First-principles data

Within a learned potential, quasi-harmonic to first order, on a structure that the potential relaxed and DFT didn't, monoclinic CsSrPd3Sb3 [C2/m] is found to have a mean linear thermal expansion at 300 K by a learned potential of 15.1 10⁻⁶/K, a mean linear thermal expansion from 300 to 1000 K by a learned potential of 15.4 10⁻⁶/K, a mean Grüneisen parameter at 300 K by a learned potential of 1.22 and a thermal pressure coefficient at 300 K by a learned potential of 1.90 MPa/K. cubic PrNi4In [F-43m] was studied in a learned potential, quasi-harmonic to first order, on a structure that the potential relaxed and DFT didn't, where its mean linear thermal expansion at 300 K by a learned potential equals 13.3 10⁻⁶/K, its mean linear thermal expansion from 300 to 1000 K by a learned potential equals 13.8 10⁻⁶/K, its mean Grüneisen parameter at 300 K by a learned potential equals 1.88, its thermal pressure coefficient at 300 K by a learned potential equals 4.99 MPa/K, its thermal expansion along a at 300 K by a learned potential equals 13.3 10⁻⁶/K and its thermal expansion along b at 300 K by a learned potential equals 13.3 10⁻⁶/K.